Computed values

Task: estimate the DD-PBE0 on HSE06 geometries result for a F dopant on a N site (F(N)) in GaN (charge +1, spin 1/2, about Cs symmetry, nucleus: N with 4 Ga at 1.91 to 1.97 Å, 3.77 Å from the atom with the most spin, mean of 2 alike) (remark: this charge is never the stable one).
Answer: ¹⁴N isotropic hyperfine coupling constant 7.10 MHz, b(¹⁴N) in A∥ = a + 2b 0.74 MHz, C_Q(¹⁴N) 0.44 MHz and Voronoi atomic spin population ρ 0.017 electrons

Task: estimate the r2SCAN on HSE06 geometries result for an interstitial Fe atom (Feᵢ) in β-Si₃N₄ (charge -2, spin 1, about Cs symmetry, nucleus: N with 4 Si at 1.80 to 1.89 Å, 2.78 Å from the atom with the most spin) (remark: in a test radical the isotropic part was over 25% off the all-electron value).
Answer: ¹⁴N isotropic hyperfine coupling constant -7.44 MHz and b(¹⁴N) in A∥ = a + 2b -0.58 MHz

Q: What does r2SCAN on HSE06 geometries give for Si on Al's site in wurtzite AlN (space group P63mc) (charge 0, spin 1/2, about Cs symmetry, nucleus: N with 1 Si at 1.80 Å and 3 Al at 1.90 to 1.94 Å, 1.8 Å from the atom with the most spin, mean of 2 alike) (remark: this charge is never the stable one; in a test radical the isotropic part was over 25% off the all-electron value)?
A: The ¹⁴N isotropic hyperfine coupling constant is 49.9 MHz and the b(¹⁴N) in A∥ = a + 2b is 2.37 MHz.

Q: What does r2SCAN on HSE06 geometries give for an O vacancy (V(O)) in Si₂N₂O (space group Cmc2₁, #36) (charge -1, spin 1/2, about C1 symmetry, nucleus: N with 3 Si at 1.72 to 1.79 Å, 1.79 Å from the atom with the most spin) (remark: in a test radical the isotropic part was over 25% off the all-electron value)?
A: The ¹⁴N isotropic hyperfine coupling constant is 19.9 MHz and the b(¹⁴N) in A∥ = a + 2b is 0.71 MHz.

Task: estimate the DD-PBE0 on HSE06 geometries result for an O dopant on a N site (O(N)) in h-BN (at the measured lattice, charge 0, spin 1/2, about Cs symmetry, nucleus: N with 3 B at 1.42 to 1.47 Å, 1.47 Å from the atom with the most spin, mean of 2 alike).
Answer: ¹⁴N isotropic hyperfine coupling constant 10.7 MHz, b(¹⁴N) in A∥ = a + 2b 1.06 MHz, C_Q(¹⁴N) -0.63 MHz and Voronoi atomic spin population ρ 0.026 electrons